With LAK on r2SCAN geometries, we obtain for an O atom (bonded to 2 In, 1 Ga and 1 Zn; 2.70 Å from the defect) at interstitial H (charge -1; as H on metal; nearest metals Ga at 1.7 Å, Zn at 1.8 Å, Ga at 2.5 Å, In at 2.9 Å and In at 3.2 Å) in non-crystalline InGaZnO<sub>4</sub> formed by cooling at 3 kelvin per picosecond (remark: such values missed their lab check; a learned potential made the glass; usually not the lowest form at this charge) a C_Q (e²qQ/h) of ¹⁷O of 1.68 MHz.